Within DD-r2SCANH, a neutral Zn-site vacancy (next to 2 S and 2 Se) in Zn₂MgS₂Se (space group Cm, monoclinic) (36-atom cell) is found to have a theoretical largest gap near EF of 2.447 eV, a theoretical HOMO-LUMO energy gap ΔEHL of 0.593 eV, a total spin magnetic moment of the cell of 2 μ_B and a largest atomic spin magnetic moment of 0.480 μ_B.
Within HSE06, a neutral Au self-interstitial in Zn₄Ag₄Au₅ (space group P1̄, triclinic) (26-atom cell, from the pure elements) (remark: doubtful: it includes the strain energy of another functional's geometry) is found to have a defect formation enthalpy ΔHf of 1.37 eV.
Substitutional Au on the In site in 2H-indium arsenide (1 in 18) was studied in r2SCAN (remark: doubtful), where its substitution energy E_sub equals 2.02 eV.
Substitutional P on the Si site (site 5 of 5) in Sn₆Si₅C (space group Cm, monoclinic) (1 in 15) was studied in r2SCAN, where its a-axis lattice constant equals 15.28 Å, its length of lattice vector b equals 4.123 Å, its length of lattice vector c equals 9.920 Å, its mean dopant–neighbour distance over the 4 closest atoms equals 2.543 Å and its volume change per atom equals 0.031 %.
Neutral B at an interstitial site in In₃Ca (space group P6₃/mmc, hexagonal) (24-atom cell) was studied in r2SCAN, where its electronic density of states near the Fermi level (within about 0.4 eV) equals 0.449 states/eV per atom.
Within r2SCAN, Ru₄WTi₅ (space group P4/mmm, tetragonal) is found to have an electronic density of states near the Fermi level (within about 0.4 eV) of 0.457 states/eV per atom.
Within PBEsol, Rh₄Ru₄Mn₄SiGe₃ (space group P4̄3m, cubic) is found to have a magnetic moment per atom of 1.00 μ_B/atom.
Within HSE06, the (001) surface of SrSeO3 (space group P21/m) (6.2 Å film) is found to have a γ_surf of 0.23 J m⁻².